## W(C2H5)Br4* → WBr4* + C2H5* on W(110)
harmonic transition-state theory on r²SCAN+rVV10//rev-vdW-DF2 results
remark: the same calculation in rev-vdW-DF2 missed its lab check on barriers; only an estimate, as no saddle converged; a reactant or product has no intact minimum
log10 of the reverse reaction rate per site in s⁻¹ at unit coverages and 300 °C: -3.8